Calculated properties

Within rev-vdW-DF2, S diffusion along the coincidence interface of Cu(111) with two sheets of graphene (commensurate 12:13 surface cells, θ = 16.1°, ε(graphene) = -1.5%, -1.5%) (remark: the same calculation in r2SCAN missed its lab check; an idealized interface) is found to have a vacancy-mediated migration barrier of substitutional S on Cu sites along [-101], as an S–vacancy pair of 0.44 eV, a vacancy-mediated migration barrier of substitutional S on Cu sites along [1-21], as an S–vacancy pair of 0.44 eV, a migration activation energy Em of interstitial(cy) S parallel to [-101] of 0.16 eV and a migration activation energy Em of interstitial(cy) S parallel to [1-21] of 0.16 eV.